Task: estimate the r²SCAN+rVV10 result for LiCa4Ag3 (Pmm2).
Answer: bulk modulus K 33 GPa

Task: estimate the r2SCAN meta-GGA result for La5IrSe4 (lanthanum iridium selenide) (I4/m).
Answer: bulk modulus K 63 GPa

Task: estimate the r2SCAN meta-GGA result for NbPd15Se32 (niobium palladium selenide) (P1).
Answer: bulk modulus K 49 GPa

Q: What does r2SCAN meta-GGA give for In12V3ReO28 (indium vanadium rhenium oxide) (Imm2)?
A: The bulk modulus K is 168 GPa.